First-principles data

## LiYSeTe (space group P3m1)
DFT (PBE) results
hole eff. mass (directional harmonic avg.): 0.365 m_e

## orthorhombic Pt₂SiGe (space group Pmc2₁, #26)
DFT (PBE) results
average DOS within approximately ±0.2 eV of the Fermi level: 0.245 states/eV per atom